Calculated properties

AM05 gives monoclinic Sc<sub>2</sub>SnGeO<sub>7</sub> in #8 (remark: doubtful: it includes the strain energy of another functional's geometry) an energy of mixing from Sc2Ge2O7 and Sc2Sn2O7 in the C2/m structure of -1.335 meV/atom.